Simulation summary

C22H12N2O2S (space group P-1), at 1 GPa / PBEsol+D3(BJ) (remark: doubtful) / electron band mass: 4.23 m₀